| Formula | Space group | Method | Volume [Å³ per atom] |
|---|---|---|---|
| tetragonal Na2AgCuI4 | No. 111 | PBE+D3 | 36.6 |
| orthorhombic Zr2CoNiIn | No. 65 | PET-OMat-S (machine-learned potential) | 17.2 |
| CoNiCu | P3m1 | EAM (force field) | 11.3 |
| orthorhombic WMoSSe3 | No. 31 | PBE+D3(BJ) | 19.2 |
| tetragonal SrHfBi2Sb4 | No. 123 | DFT-LDA | 26.9 |
| tetragonal Hf2TiN3 | No. 139 | GGA-PBE | 11.2 |
| trigonal AlBP2 | No. 156 | PET-OMAD-S (machine-learned potential) | 15.7 |
| 4H-SnS2 | - | PBE+D3(BJ) | 22.6 |
| orthorhombic Cd3Se2S | No. 36 | MACE-MPA-0 (machine-learned potential) | 28.9 |
| triclinic Al3InB2N6 | No. 1 | PET-OMat-S (machine-learned potential) | 9.5 |
| tetragonal TiVO4 | No. 113 | PET-OMat-S (machine-learned potential) | 10.5 |
| rhombohedral GeSb2Te4 | No. 166 | GGA-PBEsol | 28.9 |